Simulation summary

TbRhSi3 (space group I4mm) (-0.75% biaxial strain in the (001) plane) was studied in PBE, where its volume equals 17.0 Å3/atom.